At the sX-LDA level, a 2D slab of ordered Hf₀.₆Zr₀.₄SSe [Cm] (N = 2 layers) (remark: doubtful) shows an electron affinity χ of 5.4 eV.
At the DFT (PBEsol) level, the KAuCl₂ (100) surface [C2/m] (film 12.2 angstroms in thickness) shows an electron affinity χ of 2.7 eV.
At the LAK level, the (100) surface of Cs2Te3 [Immm] (8.8 Å film) shows an electron affinity χ of 2.6 eV.
At the hybrid DFT (HSE06) level, the Tl₂Pd₃Se₄ (001) surface [Fmmm] (film 12.0 angstroms in thickness) shows an electron affinity χ of 3.7 eV.
According to mBEEF, the (010) surface of InAlTe3 [P21/c] (12.2 Å film) has an electron affinity χ of 4.7 eV.
According to DFT (PBEsol), a sheet of AuCoF6 has an electron affinity χ of 7.3 eV.
According to HISS+SOC, a Sn atom occupying a Zr lattice site in a sheet of ZrPtSSe₃ (substituted fraction x = 1/6) (remark: doubtful) has an electron affinity χ of 4.6 eV.
At the DFT (PBEsol) level, a 2D slab of CaPS₃ shows an electron affinity χ of 4.3 eV.
At the DFT (PBEsol) level, the (100) face of okayamalite (Ca₂B₂SiO₇) (film 3.5 angstroms in thickness) shows an electron affinity χ of 1.8 eV.
According to HSEsol, the BaSnS₃ (010) surface [Pnma] (film 7.9 angstroms in thickness) has an electron affinity χ of 3.7 eV.
According to rVV10, a sheet of HfZrTi2S8 [C2/m] (1 layer) has an electron affinity χ of 5.8 eV.
At the DFT (r2SCAN) level, the CdGa₄Bi₄S (010) surface [R3m] (film 4.4 angstroms in thickness) shows an electron affinity χ of 3.6 eV.
At the TASK level, the ordered Ga₀.₄Al₀.₆P₀.₆Sb₀.₄ (100) surface [Imm2] (film 8.1 angstroms in thickness) shows an electron affinity χ of 3.7 eV.
At the MS0 level, the BiAlTe₃ (010) surface [P2₁/m] (film 12.4 angstroms in thickness) shows an electron affinity χ of 4.1 eV.
At the DFT (PBEsol) level, the Pb₆Se₅ (010) surface [C2/m] (film 6.3 angstroms in thickness) shows an electron affinity χ of 4.8 eV.
At the DFT (r2SCAN) level, the ordered Cd₀.₈Hg₀.₂Se₀.₂Te₀.₈ (010) surface [Cm] (film 6.8 angstroms in thickness) shows an electron affinity χ of 3.8 eV.
According to PBEsol+D3(BJ), the (11-20) surface of InGaAlAs3 [P3m1] (6.2 Å film) has an electron affinity χ of 4.7 eV.
At the rVV10 level, a 2D slab of TeSe₂ [R3̄m] (N = 2 layers) (remark: doubtful: the reference from which the result counts may be unsound) shows an electron affinity χ of 5.5 eV.
According to DFT (r2SCAN), the Rb₂AgVSe₄ (100) surface [Fddd] (film 5.9 angstroms in thickness) has an electron affinity χ of 3.7 eV.
At the DFT (r2SCAN) level, the (010) surface of AgIn2SbTe2 [Cmc21] (11.8 Å film) shows an electron affinity χ of 4.0 eV.
At the r2SCAN+rVV10 level, a 2D slab of MgSnSi₂O₆ [R3] (1 layer thick) (remark: doubtful) shows an electron affinity χ of 0.7 eV.
According to hybrid DFT (HSE06), the (100) surface of KNaNbOF5 [P4/nmm] (8.9 Å film) has an electron affinity χ of 3.3 eV.
According to HSE06+D3(BJ), a 2D slab of Bi₂Sb₄Se₄Te₅ [Cm] (N = 2 layers) (remark: doubtful) has an electron affinity χ of 4.5 eV.
At the DFT (r2SCAN) level, the SrAgTeF (100) surface [P4/nmm] (film 6.4 angstroms in thickness) shows an electron affinity χ of 2.4 eV.
At the DFT (r2SCAN) level, the CdInAsS (112̄0) surface [R3m] (film 10.6 angstroms in thickness) shows an electron affinity χ of 4.1 eV.
At the DFT (PBEsol) level, the Li₂HCl (112̄0) surface [R3̄m] (film 5.0 angstroms in thickness) shows an electron affinity χ of 1.8 eV.
At the DFT-LDA level, the KSnH (100) surface [Ama2] (film 14.0 angstroms in thickness) shows an electron affinity χ of 2.8 eV.
At the hybrid DFT (HSE06) level, the CdSiN₂ (010) surface [Pna2₁] (film 16.7 angstroms in thickness) shows an electron affinity χ of 3.5 eV.
At the hybrid DFT (HSE06) level, the BaInP (100) surface [Pnma] (film 3.8 angstroms in thickness) shows an electron affinity χ of 2.5 eV.
According to DFT (PBEsol), the NaLuPo₂ (112̄0) surface [R3̄m] (film 4.4 angstroms in thickness) has an electron affinity χ of 3.4 eV.
According to vdW-DF3-opt2, the NaGaSi (112̄0) surface [P6₃/mmc] (film 8.2 angstroms in thickness) has an electron affinity χ of 3.8 eV.
At the r2SCAN+rVV10 level, the (010) surface of Pb2SSe [Fmmm] (15.0 Å film) shows an electron affinity χ of 3.6 eV.